Calculated properties

Tl₂ReCl₂Br₄(001) slab (space group C2/m), t_film = 5.9 Å; HSEsol (remark: not the ground state); max. atomic spin moment ms 2.596 μB
Sr2CuSi2O7 (space group P-421m); PBEsol+SOC; max. atomic spin moment ms 0.621 μB; largest single-atom μ_orb (magnitude) 0.155 μB
ZnPVO₅ (space group C2/c); r2SCAN meta-GGA; max. atomic spin moment ms 1.614 μB
CsReF₆ (cesium rhenium fluoride) (space group R-3); DFT (PBEsol); max. atomic spin moment ms 1.080 μB
GdP, (001) film, about 8 Å thick; HSE06 hybrid DFT; max. atomic spin moment ms 6.885 μB
Sr3Ca3As4P2 (space group P-62m), Si substituting for P, 1 in 6; HSE06 hybrid DFT; max. atomic spin moment ms 0.125 μB
Hf₂VS₄Te₂ (space group C2/m); HISS; max. atomic spin moment ms 1.843 μB
Mn₂Cr₃GaS₈ (manganese chromium gallium sulfide) (space group R-3m); WC; max. atomic spin moment ms 4.371 μB
CaMn2I6 (space group P-31m); r2SCAN meta-GGA; max. atomic spin moment ms 4.647 μB
AgFeZr₂F₁₁ (silver iron zirconium fluoride) (space group C2/m); DFT (PBEsol); max. atomic spin moment ms 3.505 μB
AmI2 (space group P21/c), (001) surface, 15.2 Å film; PBEsol+U; max. atomic spin moment ms 6.705 μB
NpOS (space group P4/nmm); HSE12s; max. atomic spin moment ms 2.730 μB
Nb₄CrN₅ (niobium chromium nitride) (space group I4/m), (100) face, t_film = 3.4 Å; HSE06 hybrid DFT (remark: doubtful: the result may have an error that comes from the set-up or the analysis); max. atomic spin moment ms 2.933 μB
Eu₂H₃Br (space group P-3m1); PBEsol+SOC; max. atomic spin moment ms 6.586 μB; largest single-atom μ_orb (magnitude) 0.113 μB
Na₃VO₃S (space group R3c), nitrogen dopant on a sulfur site, 1 in every 4 substituted; DFT (PBEsol) (remark: doubtful: two programs disagree under PBEsol); max. atomic spin moment ms 0.480 μB
ScFe2CP (space group Cmcm), Mn substituting for Sc, 1 in 6; r2SCAN meta-GGA (remark: doubtful); max. atomic spin moment ms 3.883 μB